Formula  System  Theory  Remark  Result
an O vacancy near the interface of SiO2 on Si0.75Ge0.25(110) strained to Si  5.5 Å into the amorphous SiO2 from interface 2, at a site bonded to 2 Si  HISS  one site in one model; one charge is only metastable; the same calculation in HSE06 missed its lab check  transition level above valence band of Si0.75Ge0.25 (+1/0) -1.41 eV
O vacancy with added H near the interface of HfO2/SiO2 on Si0.75Ge0.25(001) strained to Si  0.1 Å into the amorphous SiO2 from interface 1, the upper (001) face of Si0.75Ge0.25 against SiO2  DFT-HSE06  one site in one model; a metastable level; this method missed its lab check  transition level above valence band of Si0.75Ge0.25 (+1/0) 0.65 eV; transition level above valence band of Si0.75Ge0.25 (0/-1) 0.57 eV